With r2SCAN+rVV10, we obtain for a surface Ti atom (bonded to 7 Si, and to N of the adsorbate; 0.1 Å above the adsorbate-free surface's top heavy atom; one of 2 alike) beside intact adsorbed Zr(NMe2)4 on pristine (001) facet of C54-type TiSi2 (coverage 0.64 × 10¹⁴ cm⁻²) (remark: the thin slab distorts; the surface is metastable, as it has a lower form; a bond of the surface opens) a d_min(Ti–Si) of 2.60 Å, a d_max(Ti–Si) of 2.83 Å and a Ti(surface)-N(adsorbate) bond distance of 2.18 Å.